DFT results

[r²SCAN+rVV10] Nd₂Sb in I4/mmm, #139: resistivity times mean free path along worst axis = 37.4 ×10⁻¹⁶ Ω m², spin polarisation of current = 28 %
[DFT-r2SCAN] Ca3NbO6 in R-3: resistivity times mean free path along worst axis = 56.8 ×10⁻¹⁶ Ω m², spin polarisation of current = -100 %
[DFT-r2SCAN] PrMgSn in I4/mmm: resistivity times mean free path along worst axis = 46.2 ×10⁻¹⁶ Ω m²
[DFT-r2SCAN] Ga₂Sc₅As in Amm2, #38: resistivity times mean free path along worst axis = 93.1 ×10⁻¹⁶ Ω m²
[DFT-r2SCAN] RuFeSi₂ in P4/mmm, #123: resistivity times mean free path along worst axis = 21.4 ×10⁻¹⁶ Ω m²
[DFT-r2SCAN] AlYSi in I4₁md, #109: resistivity times mean free path along worst axis = 200 ×10⁻¹⁶ Ω m²
[r²SCAN+rVV10] Y₈Si₃Te₄S in R3̄m, #166: resistivity times mean free path along worst axis = 37.2 ×10⁻¹⁶ Ω m²
[DFT-r2SCAN] Zr₃GeP in Cmcm, #63: resistivity times mean free path along worst axis = 29.3 ×10⁻¹⁶ Ω m²
[DFT-r2SCAN] Pd₂CoS₄ in Imma, #74: resistivity times mean free path along worst axis = 24.5 ×10⁻¹⁶ Ω m²
[r²SCAN+rVV10] Am₂Se₂S in Cmcm, #63: resistivity times mean free path along worst axis = 55.0 ×10⁻¹⁶ Ω m², spin polarisation of current = 100 %
[DFT-r2SCAN] Ni₉ZrY₂ in R3̄m, #166: resistivity times mean free path along worst axis = 17.1 ×10⁻¹⁶ Ω m², spin polarisation of current = 15 %
[DFT-r2SCAN] SnZn₂Rh₅Y₂ in P4/mbm, #127: resistivity times mean free path along worst axis = 25.3 ×10⁻¹⁶ Ω m²
[DFT-r2SCAN] Sr4Au3In in Pmm2: resistivity times mean free path along worst axis = 40.8 ×10⁻¹⁶ Ω m²
[DFT-r2SCAN] Sc₄GeC₂Bi in P6̄m2, #187: resistivity times mean free path along worst axis = 151 ×10⁻¹⁶ Ω m²
[DFT-r2SCAN] AlIr₅Sc₆ in Immm, #71: resistivity times mean free path along worst axis = 111 ×10⁻¹⁶ Ω m²
[DFT-r2SCAN] V₃CSb in Cmcm, #63: resistivity times mean free path along worst axis = 76.0 ×10⁻¹⁶ Ω m²
[DFT-r2SCAN] Ga₅Ni₂Hf₄ in P2/m, #10: resistivity times mean free path along worst axis = 24.5 ×10⁻¹⁶ Ω m²
[DFT-r2SCAN] GaFe₅Ti₂B₂ in P4/mbm, #127: resistivity times mean free path along worst axis = 26.1 ×10⁻¹⁶ Ω m², spin polarisation of current = 46 %
[DFT-r2SCAN] Th₄Si₃S in I4/mmm, #139: resistivity times mean free path along worst axis = 31.2 ×10⁻¹⁶ Ω m²
[DFT-r2SCAN] FeScP in P6̄2m, #189: resistivity times mean free path along worst axis = 57.4 ×10⁻¹⁶ Ω m², spin polarisation of current = 1 %
[DFT-r2SCAN] BiZrHf in Pnma, #62: resistivity times mean free path along worst axis = 32.2 ×10⁻¹⁶ Ω m²
[DFT-r2SCAN] Ga₂Ni₉Ta in P4/mmm, #123: resistivity times mean free path along worst axis = 36.9 ×10⁻¹⁶ Ω m², spin polarisation of current = 8 %
[DFT-r2SCAN] AlRe₂ in I4/mmm, #139: resistivity times mean free path along worst axis = 13.8 ×10⁻¹⁶ Ω m²
[DFT-r2SCAN] Ba2CaMg9 in R-3m: resistivity times mean free path along worst axis = 19.3 ×10⁻¹⁶ Ω m²